| Formula | Space group | Functional | Hole effective mass along a [m0] |
|---|---|---|---|
| C$_{28}$H$_{26}$N$_4$NiS$_4$ | No. 2 | r2SCAN+rVV10 | 4.4 |